Calculated properties

Zn4SO3 (P-43m, no. 215) / DFT (PBE) / ZnS–ZnO mixing energy (F-43m endmembers as reference): 75.05 meV/atom
Zn2SO (P-4m2) / DFT-LDA (remark: doubtful: the cell and its end members may not have kept one structure) / ZnS–ZnO mixing energy (F-43m endmembers as reference): 100.7 meV/atom